Simulation summary

We ran DFT-PBE on a nanosheet of TiSSe (remark: doubtful) and found that its density of states within about 0.2 eV of the Fermi energy is 0.216 states/eV per atom.
We ran DFT-PBEsol on CoAu2AgSn4 in P2/m (-0.5% axial strain in the [010] direction) and found that its density of states within about 0.2 eV of the Fermi energy is 0.532 states/eV per atom, its near-EF spin polarization is -7.22 %, its maximum local spin moment is 0.329 μB, its total energy per atom referenced to zero strain is 0.112 meV atom⁻¹ and its σ_uniaxial (tensile > 0) is -0.349 GPa.
We ran DFT-PBE on Y2ScNb in Pmm2 and found that its density of states within about 0.2 eV of the Fermi energy is 1.165 states/eV per atom and its mean carrier speed at the Fermi energy is 2.280 10⁵ m/s.
When RuCu3 in P4/mmm (shear strain of +4.5% between the [110] and [001] directions) is calculated with LDA+SOC, the density of states within about 0.2 eV of the Fermi energy is 0.798 states/eV per atom and the mean carrier speed at the Fermi energy is 4.173 10⁵ m/s.
We ran LDA (VWN) on ZrPtGe2 in Pmc21 and found that its density of states within about 0.2 eV of the Fermi energy is 0.499 states/eV per atom.
When SrMnCoAs2 in I-4m2 is calculated with RPBE (remark: doubtful), the density of states within about 0.2 eV of the Fermi energy is 0.732 states/eV per atom, the near-EF spin polarization is -35.03 % and the maximum local spin moment is 1.900 μB.
We ran rev-vdW-DF2 on NiAuSn6Bi2 in C2 (-2.25% biaxial (010) strain at constant perpendicular cell length) and found that its density of states within about 0.2 eV of the Fermi energy is 0.424 states/eV per atom.
When Cu3CoSb2 in P4mm is calculated with PBE+SOC (remark: doubtful), the density of states within about 0.2 eV of the Fermi energy is 0.621 states/eV per atom.
We ran DFT-PBEsol on Pb2ZrNbO6 in Fm-3m (+2.4% biaxial strain in the (001) plane) and found that its density of states within about 0.2 eV of the Fermi energy is 0.388 states/eV per atom, its total energy per atom referenced to zero strain is 16.28 meV atom⁻¹ and its half-trace of the in-plane stress tensor (compression negative) is 7.865 GPa.
We ran DFT-PBEsol on dicobalt phosphide (Co2P) in Fm-3m and found that its density of states within about 0.2 eV of the Fermi energy is 0.536 states/eV per atom, its mean carrier speed at the Fermi energy is 4.888 10⁵ m/s, its G_Hill is 117.4 GPa, its E_VRH is 304.2 GPa, its elastic stiffness c11 is 464.9 GPa and its elastic stiffness c12 is 139.3 GPa.
We ran DFT (LDA) on Fe2Co3Ag3 in P4mm (ε = +1.5% along [001], all other strain components zero) and found that its density of states within about 0.2 eV of the Fermi energy is 0.797 states/eV per atom, its maximum local spin moment is 2.746 μB, its total energy per atom referenced to zero strain is 1.691 meV atom⁻¹ and its σ_uniaxial (tensile > 0) is 3.097 GPa.
We ran revPBE on Ti2CoCu in P4/mmm (-1% uniaxial strain along [100]) and found that its density of states within about 0.2 eV of the Fermi energy is 1.133 states/eV per atom and its mean carrier speed at the Fermi energy is 2.767 10⁵ m/s.
When cadmium tin nitride (CdSnN2) in R3m is calculated with rev-vdW-DF2, the density of states within about 0.2 eV of the Fermi energy is 0.173 states/eV per atom and the mean carrier speed at the Fermi energy is 1.915 10⁵ m/s.
We ran DFT-PBEsol on BaSrFeBiO6 in F-43m (+3.6% biaxial strain in the (001) plane) (remark: not the ground state; doubtful) and found that its density of states within about 0.2 eV of the Fermi energy is 0.081 states/eV per atom, its near-EF spin polarization is -38.56 % and its total energy per atom referenced to zero strain is 27.62 meV atom⁻¹.
When InSrN in P42/mmc is calculated with DFT-PBE, the density of states within about 0.2 eV of the Fermi energy is 0.490 states/eV per atom, the G_Hill is 30.65 GPa, the E_VRH is 76.48 GPa, the elastic stiffness c11 is 112.0 GPa, the elastic stiffness c12 is 49.36 GPa and the elastic stiffness c13 is 20.65 GPa.
When Ni2CuAl3 in Pm is calculated with DFT-PBEsol, the density of states within about 0.2 eV of the Fermi energy is 0.420 states/eV per atom.
We ran revPBE+D3(BJ) on 2H-metallic silver (-3% biaxial (0001) strain at constant perpendicular cell length) (remark: doubtful) and found that its density of states within about 0.2 eV of the Fermi energy is 0.278 states/eV per atom and its total energy per atom referenced to zero strain is 29.30 meV atom⁻¹.
When Ni3Zn2Al in P4/mmm (+2.4% axial strain in the [110] direction) is calculated with DFT-PBE, the density of states within about 0.2 eV of the Fermi energy is 0.541 states/eV per atom, the total energy per atom referenced to zero strain is 0.960 meV atom⁻¹ and the σ_uniaxial (tensile > 0) is 0.452 GPa.
We ran DFT-PBEsol on Ti2InN MAX phase (ε = -2.25% along [11-20], all other strain components zero) and found that its density of states within about 0.2 eV of the Fermi energy is 0.503 states/eV per atom, its total energy per atom referenced to zero strain is 6.308 meV atom⁻¹ and its σ_uniaxial (tensile > 0) is -6.566 GPa.
We ran DFT-r2SCAN on CuAl2-type Zr2Ni and found that its density of states within about 0.2 eV of the Fermi energy is 0.933 states/eV per atom.
We ran DFT-r2SCAN on ordered Na0.5Li0.5Pd3 in C2/m (+2% biaxial (001) strain at constant perpendicular cell length) and found that its density of states within about 0.2 eV of the Fermi energy is 1.105 states/eV per atom, its total energy per atom referenced to zero strain is 9.141 meV atom⁻¹ and its half-trace of the in-plane stress tensor (compression negative) is 4.793 GPa.
We ran DFT-PBE on InAl3N3As in P3m1 (using the InGa3N3As cell parameters) and found that its density of states within about 0.2 eV of the Fermi energy is 0.113 states/eV per atom.
When B2 YRh (-0.75% axial strain in the [001] direction) is calculated with DFT-PBEsol, the density of states within about 0.2 eV of the Fermi energy is 0.516 states/eV per atom, the total energy per atom referenced to zero strain is -0.109 meV atom⁻¹ and the σ_uniaxial (tensile > 0) is -0.094 GPa.
When Li3Pd in I4/mmm is calculated with PW91, the density of states within about 0.2 eV of the Fermi energy is 0.297 states/eV per atom.
When ordered NiGe0.5Si0.5 in P21/m is calculated with WC, the density of states within about 0.2 eV of the Fermi energy is 0.287 states/eV per atom.
When TiNbO4 in P-4m2 is calculated with DFT-PBEsol, the density of states within about 0.2 eV of the Fermi energy is 0.668 states/eV per atom, the near-EF spin polarization is 85.54 % and the maximum local spin moment is 0.482 μB.
When WTiO4 in Cmmm (under 7.5 GPa pressure) is calculated with DFT-PBEsol, the density of states within about 0.2 eV of the Fermi energy is 0.563 states/eV per atom.
We ran DFT-PBE on CoNiGe4 in R-3m (-0.5% uniaxial strain along [0001]) and found that its density of states within about 0.2 eV of the Fermi energy is 0.323 states/eV per atom.
When HfTiVN3 in I4mm (+1% biaxial strain in the (001) plane, other dimensions held) is calculated with DFT-PBEsol, the density of states within about 0.2 eV of the Fermi energy is 0.538 states/eV per atom, the total energy per atom referenced to zero strain is 4.498 meV atom⁻¹ and the half-trace of the in-plane stress tensor (compression negative) is 7.355 GPa.
When Nb2S5 in I4/mmm is calculated with AM05, the density of states within about 0.2 eV of the Fermi energy is 0.444 states/eV per atom.
When B2 CoAl in Pm-3m is calculated with DFT-PBE, the density of states within about 0.2 eV of the Fermi energy is 0.415 states/eV per atom and the mean carrier speed at the Fermi energy is 3.184 10⁵ m/s.
When MnFePd6 in P4/mmm is calculated with WC, the density of states within about 0.2 eV of the Fermi energy is 0.733 states/eV per atom, the near-EF spin polarization is -8.62 % and the maximum local spin moment is 3.739 μB.